Simulation summary

Calculations on the reaction O-SiHCl2* + H2O → O-SiCl2(OH)* + H2 (co-reactant's ligand exchange; following O-H* + SiHCl3 → O-SiHCl2* + HCl; the grafted Si is bonded to one O of the surface) on OH-terminated α-cristobalite SiO2(101) with 4.9 OH nm⁻² as single silanols (1.63 nm² cell) with transition-state theory on HSE06-D3(BJ)//r²SCAN+rVV10 with a ωB97M-V cluster correction (remark: r2SCAN+rVV10 missed its lab check on barriers) yield a log10 of the rate constant of crossing the barrier in s⁻¹ (from the adsorbed state, 300 °C) of -1.1 and a log10 of the rate constant of crossing the barrier in s⁻¹ (from the adsorbed state, 400 °C) of 0.6. With transition-state theory on HSE06-D3(BJ)//r²SCAN+rVV10, we obtain for the reaction Ge-H* + AlMe2(OiPr) → Ge-Me* + AlHMe(OiPr) (ligand's swap with surface hydrogen) on dimerized Ge(100)-(2×1), θ(H) = 1 ML, one H on every dimer atom (1.28 nm² cell) (remark: not checked against measurements) a log10 of the rate constant of crossing the barrier in s⁻¹ (from the adsorbed state, 100 °C) of -3.5, a log10 of the rate constant of crossing the barrier in s⁻¹ (from the adsorbed state, 200 °C) of -0.3, a log10 of the rate constant of crossing the barrier in s⁻¹ (from the adsorbed state, 300 °C) of 1.8 and a log10 of the rate constant of crossing the barrier in s⁻¹ (from the adsorbed state, 400 °C) of 3.3.